According to PET-OMat-S (machine-learned potential), Sb_P (site 3 of 3) in Al4NP3 [R3m] (1 in 12) has a ΔE_sub of 2.04 eV.

According to PET-MAD-S 1.6 (machine-learned potential), CuIr2Ta [I4/mmm] has a bulk modulus K of 233 GPa.

According to PET-OMat-S (machine-learned potential), a neutral As vacancy (site 1 of 6) in In5Al2PAs6 [Imm2] (28-atom cell, from the pure elements) has a formation energy of 3.32 eV.

According to HSE, neutral V_N (site 8 of 8) in InSc6YN8 [R3m] (48-atom cell, from the pure elements) (remark: doubtful: it includes the strain energy of another functional's geometry) has a formation energy of 3.70 eV.

According to r²SCAN, the (010) surface of W2NiB2 [Immm] (4.5 Å film) (remark: doubtful) has a work function of 4.98 eV.

At the GGA-PBEsol level, Mg2CdZnO4 [P3m1] shows a computed largest energy gap near the Fermi level of 0.782 eV and a computed energy gap between occupied and unoccupied states of 0.782 eV.

At the r²SCAN level, neutral Sr_Ca (next to 2 Ba and 6 Sr) in Ca3Sr2Ba2 [R-3m] (28-atom cell) shows an average outward relaxation of the first-neighbor shell around the defect of 0.060 Å and a greatest distance moved by any host atom of 0.063 Å.

At the WC level, Pd4Pt2La2B [I4/mmm] shows a near-Fermi-level density of states (DOS, window half-width ≈ 0.4 eV) of 0.353 states/eV per atom.

At the r²SCAN level, ScKO2(11-20) surface [P63/mmc] (6.4 Å film) shows an IP of 3.83 eV.

At the r²SCAN-L level, neutral V_Ni (3-fold site) in Ni20Fe3B6 [Fm-3m] (29-atom cell, from the pure elements) (remark: doubtful: it includes the strain energy of another functional's geometry) shows a formation energy of 1.57 eV.

According to r²SCAN+SOC, Al2Ir3Mo(110) surface [P4/mmm] (10.2 Å film) has a work function of 4.87 eV.

According to GGA-PBEsol, Ga_Cd in stannite CdCu2SiTe4 [I-42m] (1 in 4) (remark: doubtful) has a cell spin magnetic moment of 0.249 Bohr magnetons and a largest local magnetic moment (spin contribution) of 0.037 Bohr magnetons.

At the HSE12 level, FeSi4As3P [P1] (remark: doubtful: it includes the strain energy of another functional's geometry) shows a formation energy referenced to the P1 phases of FeSi4P4 and FeSi4As4 of 14.62 meV per atom.

According to SOGGA, neutral V_Ir in Zn2Ir2B [P4/mbm] (40-atom cell) has a near-Fermi-level density of states (DOS, window half-width ≈ 0.4 eV) of 0.324 states/eV per atom.

At the BEEF-vdW level, GaInPd4Nb2 [Pmmm] shows a near-Fermi-level density of states (DOS, window half-width ≈ 0.4 eV) of 0.660 states/eV per atom.

At the GGA-PBEsol level, a neutral Pd vacancy (site 2 of 3) in Pd3NiSi4 [Pm] (32-atom cell) shows a near-Fermi-level density of states (DOS, window half-width ≈ 0.4 eV) of 0.290 states/eV per atom.

According to vdW-DF-cx, the (11-20) face of LiBC (lithium borocarbide) [P63/mmc] (6.9 Å film) has a conduction band minimum below the vacuum level of 3.46 eV.

At the LDA level, a (100) slab of ordered W0.75Mo0.25C (about 7 Å thick ({11-20} on the underlying hexagonal axes)) (remark: doubtful) shows a near-Fermi-level density of states (DOS, window half-width ≈ 0.2 eV) of 0.370 states/eV per atom.

At the rev-vdW-DF2 level, Ga3PtSr(100) surface [Cmcm] (6.3 Å film) shows a near-Fermi-level density of states (DOS, window half-width ≈ 0.2 eV) of 0.483 states/eV per atom.

At the r²SCAN+rVV10 level, Ge substituting for As (site 4 of 5) in In3GaAs4 [Amm2] (1 in 16) shows a computed energy gap between occupied and unoccupied states of 0.000 eV.

At the HISS level, Co2Rh3Ru(11-20) surface [P3m1] (6.6 Å film) shows a near-Fermi-level density of states (DOS, window half-width ≈ 0.2 eV) of 0.281 states/eV per atom, a DOS spin polarization near E_F of 0.04 % and a largest local magnetic moment (spin contribution) of 2.286 Bohr magnetons.

According to r²SCAN, Cu8La4As5P [C2] (remark: doubtful: the cells may differ in a second way, such as a distortion that only some of them made, so their differences needn't come from the stated change) has a unit cell dimension a of 5.861 Å, an average nearest-neighbor distance around P (CN = 4) of 2.493 Å and an average nearest-neighbor distance around As (CN = 4) of 2.488 Å.

At the GGA-PBEsol level, Zn2Mg2Sr(100) surface [I4/mmm] (8.8 Å film) shows a surface energy γ of 0.81 J/m².

According to r²SCAN, neutral V_Pd in PdPtRuTa [Pmmm] (32-atom cell) has a near-Fermi-level density of states (DOS, window half-width ≈ 0.4 eV) of 0.584 states/eV per atom.

According to GGA-PBEsol, neutral Vac_Nb in Ga2V2Nb [C2/m] (30-atom cell, from the pure elements) has a formation energy of 2.44 eV.

According to HSE, the (110) surface of Nb3Ir4Zn [P4/mmm] (10.1 Å film) has a computed electronic band gap of 0.00 eV.

According to GGA-PBEsol, ZrHfCN(11-20) surface [P3m1] (8.0 Å film) has a surface energy γ of 3.12 J/m².

According to r²SCAN, Ag_Ni (6-fold site) in InNi5Ca [C2/m] (1 in 30) has a near-Fermi-level density of states (DOS, window half-width ≈ 0.4 eV) of 0.832 states/eV per atom, a DOS spin polarization near E_F of -36.31 %, a cell spin magnetic moment of 7.843 Bohr magnetons and a largest local magnetic moment (spin contribution) of 0.478 Bohr magnetons.

According to MGGAC, a neutral Ge interstitial in PdNi7Ge2Si6 [Pm] (32-atom cell) has a near-Fermi-level density of states (DOS, window half-width ≈ 0.4 eV) of 0.306 states/eV per atom.

According to HSE, Si_C (site 3 of 3) in AlRuTi5C3 [R3m] (1 in 12) has a near-Fermi-level density of states (DOS, window half-width ≈ 0.4 eV) of 0.357 states/eV per atom.

According to BLYP, Sn6V6La(10-11) surface [P6/mmm] (8.4 Å film) has a near-Fermi-level density of states (DOS, window half-width ≈ 0.2 eV) of 0.736 states/eV per atom.

At the GGA-PBEsol level, Sn4AuPt(101) surface [P4/mmm] (7.6 Å film) shows a work function of 4.14 eV.